DFT results

1. monoclinic As2 Na1 O7 Y1 [No. 5], +2% uniaxial strain along [100]: r2SCAN volume per atom 14.5 Å^3/atom
2. orthorhombic Al1 Cu1 Ti1 Zn1 [No. 47]: PBEsol E_f -0.26 eV/atom